Calculated properties

Formula & Case & Method & Remark & Result \\
\hline
F-adatom defect on free-standing monolayer SnS in the puckered phase & - & r2SCAN+rVV10 & such values missed their lab check & (+/-) charge transition level above the VBM 0.67 eV; (+/-) charge transition level below the CBM 1.20 eV; CTL (+1/-1) w.r.t. vacuum -4.29 eV \\
polar orthorhombic (Pca21) HfO2 & (001) film at -3% in-plane biaxial strain, single-domain switching via the tetragonal structure & HSE06 on r2SCAN+rVV10 geometries & not checked against measurements & transition-state energy for polarization switching, relative to the initial polar state 82.9 meV per formula unit \\